## PdRhTi4 (space group P4/mmm), -3% biaxial strain in the (001) plane
PET-OMat-S (machine-learned potential) results
energy relative to the unstrained cell: 12.45 meV/atom
mean in-plane stress, positive in tension: -3.315 GPa